{"formula": "clean ruthenium (0001) surface", "case": "(cyclopentadienyl)tris(dimethylamido)hafnium adsorbed on a full inhibitor layer of butanal (bound by butanal → C4H7O* + ½ H2; 3.8 per nm²), surface cell area 1.57 nm², p = 10 Pa", "xc": "transition-state theory on r2SCAN+rVV10", "remark": "not checked against measurements; with estimated vibrations", "log10 of the equilibrium fractional coverage by the intact molecule, ignoring reactions (250 °C)": -8.7}